When the aqueous cleavage of the Ge-H bond of GeH(GeH3)2-H (a cluster model of germanium) by two HF (3 additional explicit water molecules, 1 M preassociated etchant, direct pathway without adduct formation) is calculated with LC-ωPBE-D3(BJ)/SMD//B3LYP-D4 (remark: this method missed its lab check), the G(reactant complex) − G(separated reactants) at 25 °C is 28.6 kJ mol⁻¹, the transition-state Gibbs energy with respect to the separated reactants at 25 °C (Ge-F bond forming, Ge-H bond breaking, 4 hydrogen transfers) is 143.2 kJ mol⁻¹ and the Gibbs free energy change from the separated reactants to the product complex at 25 °C is 27.9 kJ mol⁻¹.
When the aqueous cleavage of the Si-F bond of Si(SiH3)3-F (a cluster model of silicon after a halogen's etch) by OH⁻ (4 further explicit waters, etchant at 1 mol/L, associative path) is calculated with LC-ωPBE-D3(BJ)/SMD//B3LYP-D4 (remark: this method missed its lab check), the G(reactant complex) − G(separated reactants) at 25 °C is 16.0 kJ mol⁻¹, the ΔG(separated reactants → intermediate adduct) at 25 °C is -11.5 kJ mol⁻¹, the ΔG_TS2 relative to the free reactants (Si-F breaking, T = 25 °C) is 4.1 kJ mol⁻¹ and the Gibbs free energy change from the separated reactants to the product complex at 25 °C is -39.2 kJ mol⁻¹.
We ran ωB97M-V/SMD//B3LYP-D4 on the aqueous cleavage of the Si-H bond of SiH2F-H by water (3 further explicit waters, in pure water, associative path) (remark: this method missed its lab check) and found that its G(reactant complex) − G(separated reactants) at 25 °C is 22.2 kJ mol⁻¹, its Gibbs free energy of the first intermediate (adduct) relative to the separated reactants at 25 °C is 16.8 kJ mol⁻¹, its Gibbs free energy of the second intermediate (adduct) relative to the separated reactants at 25 °C is 65.8 kJ mol⁻¹, its Gibbs energy of the third transition state relative to the separated reactants (Si-H breaks and H transfer, 25 °C) is 73.7 kJ/mol and its Gibbs free energy change from the separated reactants to the product complex at 25 °C is -69.6 kJ mol⁻¹.
When the aqueous cleavage of the Ge-H bond of GeH2(SiH3)-H (a cluster model of SiGe) by water (3 further explicit waters, in pure water, direct path with no adduct) is calculated with r²SCAN-D4/SMD//B3LYP-D4 (remark: this method missed its lab check), the G(reactant complex) − G(separated reactants) at 25 °C is 21.9 kJ mol⁻¹, the transition-state Gibbs energy with respect to the separated reactants at 25 °C (Ge-O bond forming, Ge-H bond breaking, 4 hydrogen transfers) is 168.0 kJ mol⁻¹ and the Gibbs free energy change from the separated reactants to the product complex at 25 °C is 20.1 kJ mol⁻¹.
We ran ωB97M-V/SMD//B3LYP-D4 on the aqueous cleavage of the Al-O bond of Al(OH)2(H2O)-OSi(OH)3 (a cluster model of a silicate of Al) by acetic acid (extra explicit waters: 3, etchant: 1 M, path: new group binds to the metal first) (remark: this method missed its lab check; includes the metal's uptake of water; the metal may hold too few waters; forms with a further bridge, which can be much lower, were left out) and found that its G(reactant complex) − G(separated reactants) at 25 °C is -14.7 kJ mol⁻¹, its relative Gibbs energy of TS1 (Al-O formation, 25 °C, separated reactants taken as zero) is -5.8 kJ mol⁻¹, its ΔG of the first intermediate (bond unbroken, new non-aqua ligand on the metal) vs. separated reactants at 25 °C is -21.4 kJ mol⁻¹, its relative Gibbs energy of TS2 (hydrogen transfer, 25 °C, separated reactants as zero) is -0.7 kJ mol⁻¹, its free energy of intermediate 2, with the bond unbroken and a new non-aqua ligand on the metal centre, relative to the isolated reactants at 25 °C is -1.0 kJ mol⁻¹ and its free energy of the third transition state (Al-O bond breaking) with respect to the isolated reactants at 25 °C is 17.7 kJ mol⁻¹.
When hydrolytic cleavage of the tin–oxygen bond of the SnO₂ model compound Sn(OH)₃-OSn(OH)₃ by H2O in an aqueous medium (hydrolysis pathway, in pure water, 3 extra water molecules treated explicitly) is calculated with PBE0-D3(BJ)/SMD//B3LYP-D4 (remark: this method missed its lab check; includes the metal's uptake of water; the metal may hold too few waters; forms with a further bridge, which can be much lower, were left out), the G(reactant complex) − G(separated reactants) at 25 °C is -63.2 kJ mol⁻¹, the Gibbs energy of the activated complex for tin–oxygen bond rupture minus that of the isolated reactants at 25 °C is -22.2 kJ mol⁻¹ and the Gibbs free energy change from the separated reactants to the product complex at 25 °C is -30.7 kJ mol⁻¹.
We ran ωB97M-V/SMD//B3LYP-D4 on the aqueous cleavage of the Si-Si bond of SiH(OH)-SiH2 in the ring SiH(OH)(SiH2)3 (a cluster model of amorphous silicon) by OH⁻ (1 M etchant, 3 more waters treated explicitly, associative channel) (remark: this method missed its lab check) and found that its G(reactant complex) − G(separated reactants) at 25 °C is -17.5 kJ mol⁻¹, its relative Gibbs energy of TS1 (Si-O formation, 25 °C, separated reactants taken as zero) is 30.1 kJ mol⁻¹, its Gibbs free energy of the first intermediate (adduct) relative to the separated reactants at 25 °C is -9.1 kJ mol⁻¹, its free energy of the second transition state (Si–Si bond breaking) with respect to the isolated reactants at 25 °C is -7.5 kJ mol⁻¹, its G(INT2) − G(separated reactants) at 25 °C (bond broken, new group on the center) is -63.8 kJ mol⁻¹ and its G(TS3, 2 H transfers) − ΣG(isolated reactants) at 25 °C is -42.2 kJ mol⁻¹.
We ran PBE0-D3(BJ)/SMD//B3LYP-D4 on aqueous acid attack by H₃O⁺ on cluster-modeled Al₂O₃ (Al(OH)₂(H₂O)-OAl(OH)₂(H₂O)) with hydrolytic Al-O bond rupture (1 M etchant, +3 explicit H2O, hydrolytic cleavage) (remark: this method missed its lab check; includes the metal's uptake of water; the metal may hold too few waters; forms with a further bridge, which can be much lower, were left out) and found that its G(reactant complex) − G(separated reactants) at 25 °C is -39.3 kJ mol⁻¹, its Gibbs energy of the activated complex for aluminum–oxygen bond rupture minus that of the isolated reactants at 25 °C is 10.6 kJ mol⁻¹ and its Gibbs free energy change from the separated reactants to the product complex at 25 °C is -10.3 kJ mol⁻¹.